Calculations on Zr₄AsSeS₄ (Cm, #8) with HSE12s (remark: doubtful: it includes the strain energy of another functional's geometry) yield an energy of mixing from Zr4AsSe5 and Zr4AsS5 in the C2/m structure of -3.574 meV/atom.